Calculated properties

Q: What does r2SCAN on r2SCAN+rVV10 geometries give for a Xe atom (bonded to 2 F) of intact adsorbed XeF2 on bare monoclinic HfO2(001) (coverage 0.95 per nm²) (remark: the surface is metastable, as it has a lower form; at best metastable, as a reacted form is lower)?
A: The ground-state Bader charge of Xe is 1.21 e.